Calculated properties

According to r2SCAN+rVV10, the band of the bend of GeH bonded to Ge and two Si (2 modes per cell) at the reacting site after the step Si2H6(g) → Si2H5* + H* (at two bonded surface atoms (bare Ge and bare Ge)) on otherwise H-covered Si(110) (1.3 nm² cell) (remark: not checked against measurements; this method's intensities are noisy on Si and Ge, and weak ones by twofold or more; the product may have lower forms) has an IR band intensity per simulation cell (electric field along the surface normal) of 1.5 km/mol. According to DFT-PBEsol, the band of the antisymmetric deformation of CH3 bonded to Si (4 modes per cell) at the reacting site after the step O-H* + SiMe2(NMe2)2 → O-SiMe2(NMe2)* + HNMe2 on (101)-oriented alpha-cristobalite SiO$_2$ with 4.9 Q3 Si-OH surface sites per nm² (simulation cell of 1.6 nm²) (remark: not checked against measurements; the product may have lower forms) has an IR band intensity per simulation cell (electric field along the surface normal) of 7.9 km/mol.